First-principles data

Task: estimate the DFT-r2SCAN result for a neutral tin vacancy in Ru$_{2}$Sn$_{3}$ (space group I$\bar{4}$2m) (in the tin-rich limit).
Answer: ΔE$_{f}$ 2.37 eV

Q: What does DFT-r2SCAN give for a neutral iron vacancy in YFeAl$_{5}$ (space group P4/mmm) (in the iron-rich limit)?
A: The ΔE$_{f}$ is 1.74 eV.

Task: estimate the DFT-PBEsol result for a neutral nitrogen vacancy in Cr$_{3}$GeN (space group P$\bar{4}$2$_{1}$m) (in the nitrogen-rich limit).
Answer: ΔE$_{f}$ 2.84 eV

Task: estimate the DFT-r2SCAN result for a neutral sulfur vacancy in Y$_{2}$PtS (space group Cmcm) (in the sulfur-rich limit).
Answer: ΔE$_{f}$ 4.94 eV

Task: estimate the r2SCAN+rVV10 result for a neutral missing N atom in CaSnN₂ (space group Pna2₁) (N-rich).
Answer: ΔE$_{f}$ 1.77 eV

Q: What does DFT-r2SCAN give for a neutral Nb vacancy in Nb5Pt3 (space group Cmmm) (Nb-rich)?
A: The ΔE$_{f}$ is 1.94 eV.

Q: What does DFT-r2SCAN give for a neutral selenium vacancy in ScInSe$_{2}$ (space group R$\bar{3}$m) (in the selenium-rich limit)?
A: The ΔE$_{f}$ is 3.35 eV.

Q: What does DFT-r2SCAN give for a neutral sulfur vacancy in SrPm$_{4}$S$_{5}$ (space group R$\bar{3}$m) (in the sulfur-rich limit)?
A: The ΔE$_{f}$ is 4.63 eV.